DFT results

The (100) surface of ZrTiO4 in C2/m (12.1 Å film) was studied in PBEsol, where its surface energy γ equals 0.83 J/m2.
The (11-20) surface of Zn2SSe in P3m1 (5.9 Å film) was studied in PBEsol+D3(BJ) (remark: doubtful: it includes the strain energy of another functional's geometry), where its surface energy γ equals 0.76 J/m2.
The (010) surface of MoW5 in Cmmm (13.5 Å film) was studied in PBE, where its surface energy γ equals 3.24 J/m2.
Within vdW-DF, the (11-20) surface of Al2NP in R3m (7.0 Å film) (remark: doubtful: it includes the strain energy of another functional's geometry) is found to have a surface energy γ of 0.61 J/m2.
Within LDA, In2PAs (11-20) in P3m1, No. 156 (4.2 Å film) is found to have a surface energy γ of 0.56 J/m2.
ScB2N3 (100) in C2/m, No. 12 (5.3 Å film) was studied in PBE, where its surface energy γ equals 0.16 J/m2.
AuAg (11-20) in P-6m2, No. 187 (5.9 Å film) was studied in EAM (force field), where its surface energy γ equals 1.11 J/m2.
NbWO4 (010) in Cmmm, No. 65 (14.1 Å film) was studied in PET-MAD-S 1.6 (machine-learned potential), where its surface energy γ equals 1.39 J/m2.